DFT results

BI3 adsorbate on Mo(321)
functional: rev-vdW-DF2
remark: an adsorbate has partly split; some starts fell apart, so it may be short-lived
adsorption zero-point energy difference, adsorbed minus free state: -0.04 eV
q_ads (Bader): -0.88 e
work function shift on adsorption at 1 adsorbate per 1.11 nm²: -0.11 eV
highest adsorbate normal-mode frequency (harmonic approximation): 265 cm-1